DFT results

crystal	space group	case	functional	remark	surface energy [J/m2]
W₃Nb(010) surface	#65	film 9.0 angstroms in thickness	DFT-PBE	doubtful: it includes the strain energy of another functional's geometry	3.0